Ca2Ni3PtAs4 (P-4m2) was studied in DFT (r2SCAN), where its average QTAIM atomic volume of Ca equals 13.0 Å³, its average QTAIM atomic volume of Ni equals 13.7 Å³, its average QTAIM atomic volume of Pt equals 21.7 Å³ and its average QTAIM atomic volume of As equals 19.8 Å³.

Within r2SCAN+rVV10, NH4Sb(PO4)F·H2O (P-1) is found to have an average QTAIM atomic volume of N of 17.2 Å³, an average QTAIM atomic volume of H of 2.3 Å³, an average QTAIM atomic volume of Sb of 20.3 Å³, an average QTAIM atomic volume of P of 2.8 Å³, an average QTAIM atomic volume of O of 16.6 Å³ and an average QTAIM atomic volume of F of 12.7 Å³.

BaMgCo2F8 (P-1) was studied in r2SCAN+U, where its average QTAIM atomic volume of Ba equals 25.0 Å³, its average QTAIM atomic volume of Mg equals 4.7 Å³, its average QTAIM atomic volume of Co equals 11.2 Å³ and its average QTAIM atomic volume of F equals 14.6 Å³.

Within r2SCAN+rVV10, KHgSnBr₅ (C2/c) is found to have an average QTAIM atomic volume of K of 23.6 Å³, an average QTAIM atomic volume of Hg of 26.8 Å³, an average QTAIM atomic volume of Sn of 23.8 Å³ and an average QTAIM atomic volume of Br of 41.3 Å³.